Simulation summary

With r2SCAN + SOC, we obtain for holes in Ca4Nb2O9 (P21/c) (remark: The holes are so heavy that they may hop rather than move in bands, which the calculation assumes) an absolute Seebeck coefficient S(T = 900 K) at doping level N = 1e+18 cm⁻³ of 857 μV K⁻¹, an absolute Seebeck coefficient S(T = 900 K) at doping level N = 1e+19 cm⁻³ of 659 μV K⁻¹, an absolute Seebeck coefficient S(T = 900 K) at doping level N = 1e+20 cm⁻³ of 460 μV K⁻¹ and an absolute Seebeck coefficient S(T = 900 K) at doping level N = 1e+21 cm⁻³ of 263 μV K⁻¹.